DFT results

[PBE0@PBE] GeSiN₂O [Cc]: theoretical minimum direct band gap = 5.956 eV
[PBEsol] W₃MoO₁₂ [P4mm], 8 GPa: theoretical minimum direct band gap = 0.337 eV
[HSE06@PBE] monoclinic WO3 [P21/c], +1.6% biaxial strain in the (001) plane: theoretical minimum direct band gap = 2.835 eV [measured: unstrained WO3 (P21/c): smallest direct gap = 3.5 eV (direct optical gap, photoelectrochemical)]
[r2SCAN+D3(BJ)] B₃N₂P [Amm2]: theoretical minimum direct band gap = 1.174 eV
[GW (G₀W₀@PBE)] NiAs-type MgSe: theoretical minimum direct band gap = 3.573 eV [measured: MgSe (zinc blende, F-43m): band gap = 4.05 eV (300 K)]
[PBE] ZrSSe, two-dimensional crystal, with the lattice vectors of SnSSe: theoretical minimum direct band gap = 0.878 eV
[PBE] BeCd2O3 [Imm2], on the lattice of BeZn2O3: theoretical minimum direct band gap = 0.749 eV
[PBE] CsRbSn₂Br₆ [P4/mmm]: theoretical minimum direct band gap = 0.659 eV